First-principles data

a-SiO₂ (4.1 OH/nm²), etch step (*O)3SiF + HCl(g) + H2O(g) → (*O)2SiClF + *OH + H2O(g) (HCl breaking the Si-O back bond, with H2O as the proton's relay), fourfold-coordinated Si, initially 1.58 Å from F and 1.60/1.61/1.63 Å from its O neighbors, 1.63 Å bond dissociates, 1.45 nm² simulation cell / HSE06-D3(BJ)//r²SCAN+rVV10 with a ωB97M-V cluster correction (remark: not checked against measurements; one patch of a glass that a learned potential made; one site of one small amorphous model; the reference surface relaxed to a lower form; the surface is metastable, as it has a lower form) / co-adsorption energy of both molecules before reaction (negative if bound): -0.85 eV / reaction energy (from the separated reactants to the separated products): -0.66 eV / reaction energy (from the separated reactants to the adsorbed products, before desorption): -1.41 eV / desorption energy of the gaseous product: 0.75 eV